With ωB97M-V//ωB97X-D3(BJ), we obtain for the gas-phase ion-pair formation e⁻ + MnMe(CO)4 → MnMe(CO)3⁻ + CO⁺ + e⁻ (remark: not checked against measurements; the double hybrid and the other functionals disagree) a thermochemical threshold energy at 0 K of 13.94 eV.

With LC-ωPBE-D3(BJ)/SMD//B3LYP-D4, we obtain for the aqueous cleavage of the Si-O bond of SiF3-OSi(NH2)3 (a cluster model of silicon oxynitride) by OH⁻ (3 further explicit waters, etchant at 1 mol/L, associative path) (remark: this method missed its lab check) a Gibbs energy of the product complex relative to the separated reactants (25 °C) of -55.6 kJ/mol.

With DFT-r2SCAN, we obtain for interstitial O in HfZrO4 (Pc) (polar orthorhombic phase, Hf and Zr in alternate (001) planes, charge 0, at a 3-fold site of O, C1 symmetry, local vibrational mode: the only one, mainly a stretch of O-O) (remark: the structure may be metastable in r2SCAN) a share of the mode's kinetic energy (on the defect's O) of 0.54 and a share of the mode's kinetic energy (on an O 1.45 Å from the defect's O) of 0.44.

With rev-vdW-DF2, we obtain for the band of the rock of CH3 bonded to C (mixed with the C-C stretch of CH2 bonded to C and Si; the lower in wavenumber of 2 such; one mode per cell) at the reacting site after the step O-H* + Si(nPr)Cl3 → O-Si(nPr)Cl2* + HCl on OH-terminated amorphous SiO₂ (4.1 OH nm⁻²) (1.5 nm² per periodic cell) (remark: such values missed their lab check in r2SCAN+rVV10; one small patch, and a learned potential made the glass; the product may have lower forms) a harmonic wavenumber of 885 cm-1.

With rev-vdW-DF2//r2SCAN+rVV10, we obtain for the etch step *IrO + *O → IrO2(g) (the Ir is an adatom, and takes O from the terrace) on Ir(111) with 1.0 O per nm² on its terrace (1.02 nm² cell) (remark: not checked against measurements; a higher saddle may lie on the way) an activation barrier of 0.92 eV and a reverse barrier (from the adsorbed products) of 0.42 eV.

Calculations on CH₂CCHC(CH₂)OH* → CH₂CCHC(CH₂)O* + H* on the Sc/Si-terminated ScSi(010) surface (lattice constants c < a < b) with RPBE//rev-vdW-DF2 (remark: not checked against measurements) yield a reaction energy (each species adsorbed separately) of -1.09 eV.

With rev-vdW-DF2, we obtain for CN adsorbed on N-terminated ε-TaN(10-11) a net Bader charge on the adsorbate of -1.40 e, a work function change on adsorption (one adsorbate per 1.12 nm²) of 0.23 eV and a highest harmonic wavenumber of the adsorbate of 1400 cm-1.

With RPBE//r2SCAN+rVV10, we obtain for the etch reaction NiCl2(s) + 2 H(Me2amd)(g) → Ni(Me2amd)2(g) + 2 HCl(g) (Me2amd = N,N'-dimethylacetamidinate) of NiCl₂ bulk phase (R-3m) (remark: only r2SCAN+rVV10 has a lab check's verdict) an overall reaction energy per atom removed of 1.41 eV.

With optB88-vdW//rev-vdW-DF2, we obtain for the decomposition of the SiCl adsorbate to Cl and Si adatoms on tungsten (110) (remark: not checked against measurements) a reaction energy (each species adsorbed separately) of -0.65 eV.

With ωB97M-V//ωB97X-D3(BJ), we obtain for the InCl + H₂O dissociation channel of the isolated InCl(OH₂) molecule (remark: not checked against measurements) a bond dissociation energy at 0 K of 0.37 eV.

With r2SCAN-D4//PBE0-D3(BJ), we obtain for the gas-phase reaction Al(iPr-amd)Cl2 → Al(CH3)Cl2 + CH3CH(CH3)NCNCH(CH3)CH3 (iPr-amd: N,N'-diisopropylacetamidinate) (remark: the same calculation in ωB97M-V missed its lab check on main-group barriers; the saddle lies below the separated products; a bond opens before this saddle, over an unknown barrier) an activation enthalpy at 298 K (one step) of 232.0 kJ/mol.

Calculations on the gas-phase reaction Hf(CH3O)(MeCp)2(CH3) + C6H5OH → Hf(OC6H5)(MeCp)2(CH3) + CH3OH (second reactant: a molecular model of a phenolic hydroxyl; surface modeled: an oxidised carbon mask, or a resist) with ωB97X-D3(BJ) yield a Hf-O distance (new bond in the first product) of 1.99 Å, a Hf-O Mayer bond order (new bond in the first product) of 0.90, a Hirshfeld charge on the Hf in the first product of 0.57 e, a H-O distance (new bond in the second product) of 0.96 Å and a H-O Mayer bond order (new bond in the second product) of 0.98.

Calculations on a Zn atom (bonded to 3 O; to 4 O without the defect; 2.19 Å from the defect) at an O vacancy (charge 0; the missing O was bonded to 4 Zn; nearest metals Zn at 1.5 Å, Zn at 1.9 Å, Zn at 2.2 Å, Zn at 2.3 Å and Zn at 3.3 Å) in amorphous In-Zn oxide (In:Zn = 1:3) with DFT-r2SCAN (remark: not checked against measurements; a learned potential made the glass; includes a lasting rearrangement of the glass; with the core hole its sign may differ) yield an initial-state Zn 1s binding-energy shift (relative to its element's mean in the defect-free film) of 0.59 eV and an initial-state Zn 1s binding-energy shift (relative to the same atom without the defect) of 0.67 eV.

With DFT-HSE06, we obtain for wurtzite GaN with Zn on 4.17% of the cation sites and Nb on 2.08% of the cation sites (stress-free, one quasi-random Ga45Zn2NbN48 cell, single domain) (remark: not checked against measurements) an elastic constant C11 of 354 GPa, an elastic constant C12 of 133 GPa, an elastic constant C13 of 99 GPa, an elastic constant C33 of 381 GPa and an elastic constant C44 of 96 GPa.

Calculations on a regular O atom near the interface of amorphous Al2O3 on ZnO(11-20) (2.3 Å into the amorphous Al2O3 from interface 2, total charge +1, reaction: O-H → H on another O, sought towards the channel's middle) with r2SCAN + transition-state theory with a kT/h prefactor (remark: one path at one site in one model; an end point may not be fully relaxed; not checked against measurements) yield a log10 of the zero-point-corrected forward rate per second (at 125 °C) of 6.9, a log10 of the zero-point-corrected forward rate per second (at 400 °C) of 9.6, a log10 of the zero-point-corrected reverse rate per second (at 125 °C) of 4.6 and a log10 of the zero-point-corrected reverse rate per second (at 400 °C) of 8.2.

With DFT-r2SCAN, we obtain for an arsenic substitutional on oxygen in monoclinic hafnia (P2₁/c) (O site surrounded by 3 Hf atoms averaging 2.08 Å away, m_tot(q = +3) = 0 μB, m_tot(q = +2) = 1 μB, q = +3 not in its ground-state configuration) (remark: it has rearranged away from the named sites; one charge is never the lowest (negative U); such values missed their lab check) an emission width at 0 K (electron capture at charge +3) of 0.45 eV.